Calculated properties

Cs2Te3 (space group Cmc21) / revPBE / directionally averaged hole effective mass (harmonic mean): 1.134 mₑ
MnFeNi2 (space group I-4m2), (100) surface, 5.2 Å slab / GGA-PBE (remark: not the ground state) / magnetic moment: 1.88 μB per atom
In2Al3P4As (space group R3m), (11-20) surface, 4.0 Å slab / r²SCAN / IP: 5.95 eV
YTaO4 (yttrium tantalate) (space group I-4m2), neutral O vacancy (V_O) (next to 1 Ta and 2 Y), cell size N_atoms = 30 / optB88-vdW (remark: doubtful) / net magnetic moment of the simulation cell (spin only): 0.222 μ_B / maximum local spin moment: 0.060 μ_B
HfZrNbS6 (space group Cm), P substituting for S (next to 1 Nb and 2 Zr), 16.7% P / r²SCAN / DOS within ~0.4 eV of EF: 0.133 states/eV per atom
In2Ga2SSe3 (space group P3m1), S-site P (P_S), site fraction 1/4 / PBE+D3 (remark: doubtful) / net magnetic moment of the simulation cell (spin only): 0.197 μ_B / maximum local spin moment: 0.030 μ_B
W2MoSi6, (100) film, about 12 Å thick ({112} on the underlying tetragonal axes), with Al for the outermost Si / GGA-PBE / E_vac − EF: 4.59 eV
wurtzite CdO (space group P63mc), (11-20) surface, 5.5 Å film / HSEsol / IP: 6.65 eV